Computed values

Q: What does LAK on r2SCAN geometries give for an In atom (bonded to 6 O at 2.04 to 2.44 Å) in amorphous InGaZnO4 of low density (5.24 g/cm³) (defect-free, quenched sample 4) (remark: such values missed their lab check, which had only other elements; a learned potential made the glass; the sign means little, as η is near 1)?
A: The quadrupole coupling C_Q of ¹¹⁵In is 333 MHz.